compound, space group, case, functional, remark, result, experiment
OF₂, #141, at p = 0.5 GPa, HSE06+D3, -, dilatation ΔV/V -7.303 %, -
Nb₂AlTiO₈, #21, -, HSE06, -, ΔEf -2.9 eV/atom, -
TiCuP₂, #129, -, MS2, "doubtful: the average over energy may be far from the value at the Fermi level itself, and can even change the other way", electronic density of states near the Fermi level (within about 0.2 eV) 0.341 states/eV per atom, -
AuLaNaAs, #216, -, WC, -, effective mass of electrons 0.14 mₑ, -
ScKTe2, P-421m, -, AM05, -, frequency of the lowest Γ-point optical mode (negative values denote imaginary frequencies) -91.12 1/cm, -
AlGa₂P₂As, #119, -, LDA, without LO-TO splitting, maximum zone-center phonon frequency (no LO-TO splitting) 436 1/cm, -
NbRh2Pd, P4/mmm, -, WC, -, electronic density of states near the Fermi level (within about 0.2 eV) 0.750 states/eV per atom; Fermi-surface average of vF 3.437 10⁵ m/s, -
AlPt₄Ti, #65, -, EAM (force field), doubtful: it relaxed to a cell whose proportions differ from the given one's by over 8%, atomic volume 15 A^3/atom, -
SnMgTe₂, #166, -, HSE06, -, atomic volume 29 A^3/atom, -
MoV, #35, at the lattice parameters of NbMo, HSE06, -, electronic density of states near the Fermi level (within about 0.2 eV) 0.857 states/eV per atom, -
3C-SiC, -, -, HSE06, -, computed lowest direct band-gap energy E_dir 5.780 eV, "smallest direct gap 6.0 eV (cubic, 300 K)"
SiO₂, #122, -, LDA, -, ⟨ε∞⟩ 2.237; orientationally averaged refractive index in the long-wavelength limit 1.496; extraordinary minus ordinary refractive index 0.004, "SiO2 (phase not stated): refractive index 1.55 (average index); SiO2 (quartz, P3121): size of the birefringence 0.009 (approximate value); SiO2 (α-quartz, P3121): electronic permittivity 2.4"
ZnBi2Te, R3m, -, vdW-DF2, -, atomic volume 40 A^3/atom, -
Ni₂CuFe₃Ge₂, #69, -, PBEsol, -, net magnetic moment μ 0.7 μ_B/atom, -
Zn₂LiNaRb₂O₄, #8, -, AM05, -, ΔEf -1.4 eV/atom, -
CdZnSSe, #8, under biaxial strain of +1% in the (001) plane, r2SCAN, -, static dielectric constant ε0 9, -